Computed values

When rubidium lead tribromide (RbPbBr3) in Pnma is calculated with r2SCAN+rVV10, the ρ is 5.11 g/cc, the formation energy ΔEcp relative to the most competing phases is 2 meV atom⁻¹ and the cohesion energy is 3.13 eV atom⁻¹.

We ran DD-r2SCANH with spin-orbit coupling on wurtzite aluminum arsenide in P6_3mc and found that its DD-r2SCANH minimum direct gap minus fundamental gap is 0.21 eV.

When GdY2Zn3 in P4/mmm is calculated with r²SCAN, the mean atomic volume is 22.8 Å^3/atom.

When the BaRh2Ge2 (001) surface in I4/mmm (same facet, different termination) is calculated with GGA-PBE, the specific surface energy is 0.80 J/m².